DFT results

Q: What does r2SCAN give for a (10$\bar{1}$0)-oriented CoNi$_{3}$ surface (R$\bar{3}$m, rhombohedral) (slab thickness = 4.2 Å)?
A: The net magnetic moment μ is 1.1 μ_B/atom.

Q: What does HSE06 give for a (010)-oriented Ca$_{6}$AgGa$_{5}$ surface (Cmmm, orthorhombic) (slab thickness = 15.3 Å) (remark: doubtful: it includes the strain energy of another functional's geometry)?
A: The E$_{surf}$ is 0.7 J/m².

Task: estimate the PBEsol result for a (100) surface slab of YRu$_{2}$GeSi (thickness ≈ 8 Å).
Answer: lattice parameter a 4.166 Å, b lattice parameter 9.656 Å, mean nearest-neighbour distance 2.490 Å and vertical height h between the lowest and highest atoms 6.457 Å

Task: estimate the HSE12s result for Y$_{2}$BiSbO$_{6}$ (R3, rhombohedral) (remark: doubtful: it includes the strain energy of another functional's geometry).
Answer: mixing energy relative to YBiO$_{3}$ and YSbO$_{3}$ in the R3c structure 6.152 meV per atom

Task: estimate the HSE06 result for an As$_{\mathrm{Si}}$ center in Rh$_{4}$NiSi$_{2}$ (R$\bar{3}$m, rhombohedral) (1 in every 8 substituted).
Answer: DOS within ~0.4 eV of E$_{F}$ 0.496 states/eV per atom

Task: estimate the EAM (force field) result for a (010)-oriented CoPt$_{2}$Ni$_{3}$ surface (Cm, monoclinic) (slab thickness = 3.9 Å).
Answer: E$_{surf}$ 2.6 J/m²

Q: What does SCAN+rVV10 give for HfNb$_{3}$O$_{8}$ (R$\bar{3}$m, rhombohedral) (remark: doubtful: the average over energy may be far from the value at the Fermi level itself, and can even change the other way)?
A: The DOS within ~0.4 eV of E$_{F}$ is 0.625 states/eV per atom.

Q: What does rev-vdW-DF2 give for SnPb$_{5}$O$_{8}$ (P$\bar{1}$, triclinic) (remark: doubtful)?
A: The hole effective mass m$_{h}$* harmonically averaged over directions is 2.735 m₀.

Task: estimate the PBEsol+D3(BJ) result for a (001)-oriented In$_{3}$Se$_{2}$S$_{2}$ surface (C2/m, monoclinic) (slab thickness = 19.9 Å).
Answer: WF 4.7 eV

Q: What does r2SCAN+rVV10 give for F substituting for O in BaB2PbO6 (R-3) (1 in 24)?
A: The calculated largest energy gap near the Fermi level is 2.264 eV and the calculated HOMO-LUMO gap is 0.434 eV.

Task: estimate the MACE-MPA-0 (machine-learned potential) result for Sn$_{4}$P$_{5}$N$_{3}$ (R3, rhombohedral) (remark: doubtful: it relaxed to a cell whose proportions differ from the given one's by over 8%).
Answer: E$_{form}$ 0.2 eV per atom

Q: What does r2SCAN give for a (10$\bar{1}$0)-oriented YNiIn surface (P$\bar{6}$2m, hexagonal) (slab thickness = 6.4 Å) (remark: doubtful)?
A: The DOS within ~0.2 eV of E$_{F}$ is 0.987 states/eV per atom.

Q: What does r2SCAN give for a (100)-oriented SrAu$_{2}$Zn$_{2}$ surface (I4/mmm, tetragonal) (slab thickness = 8.4 Å)?
A: The WF is 3.6 eV.

Task: estimate the r2SCAN result for a Na$_{\mathrm{Ba}}^{×}$ center (site 1 of 2) in NaBa$_{3}$Ta$_{2}$O$_{9}$ (P$\bar{3}$m1, trigonal) (supercell of 30 atoms).
Answer: average nearest-neighbor outward relaxation at the defect site 0.012 Å and maximum atomic displacement in the host lattice 0.056 Å

Task: estimate the rSCAN result for RbScGaF$_{7}$ (Amm2, orthorhombic).
Answer: average electron effective mass 0.65 m₀

Task: estimate the r2SCAN result for Zr$_{2}$FeSi$_{2}$ (P4/mbm, tetragonal).
Answer: E$_{form}$ -0.7 eV per atom